First-principles data

Crystal; Functional; Nearest-neighbour Nb_ads–Si_surf distance [angstrom]; Shortest adsorbate-surface Nb-Nb bond length [angstrom]; Intra-adsorbate Nb–Cl bond length [angstrom]
NbCl adsorbed on the Si-terminated NbSi2(10-12) surface; rev-vdW-DF2; 2.56; 3.19; 2.31